Within r2SCAN on r2SCAN+rVV10 geometries, a free-standing (-101) film of 8 cation layers cut from monoclinic (P21/c) ZrO2 (bare) (remark: not checked against measurements) is found to have a surface energy (mean of both faces) of 1.5 J/m², an energy relative to the bulk monoclinic (P21/c) phase of 404.5 meV per cation and a magnitude of the difference between its faces' vacuum levels of 0.00 eV.
a substrate-free HfO2 film 10 cation layers thick, cut parallel to the (110) plane of the monoclinic P21/c crystal (no adsorbates) was studied in PBEsol on r2SCAN+rVV10 geometries (remark: not checked against measurements), where its surface energy (mean of both faces) equals 1.5 J/m², its energy relative to the bulk monoclinic (P21/c) phase equals 362.2 meV per cation and its magnitude of the difference between its faces' vacuum levels equals 0.00 eV.
a vacuum-separated Hf0.5Zr0.5O2 (001) slab containing 6 cation planes and constructed from the non-centrosymmetric orthorhombic structure (space group Pca2_1) (polar axis along c, alternating Hf and Zr planes, 1 NH2⁻ adsorbed on the positive surface and 1 H⁺ on the negative surface per 26 Å² cell) was studied in LDA on r2SCAN+rVV10 geometries (remark: not checked against measurements), where its surface energy (mean of both faces, relative to the crystal and free NH3 at 0 K) equals 1.5 J/m², its energy relative to the bulk monoclinic (P21/c) phase and free NH3 at 0 K equals 449.7 meV per cation and its energy of the crystal that it was cut from relative to the bulk monoclinic (P21/c) phase equals 43.9 meV per cation.